Calculations on a (100) film of CrP (about 9 Å thick) with DFT-PBEsol yield a net magnetic moment of 0.41 μB per atom.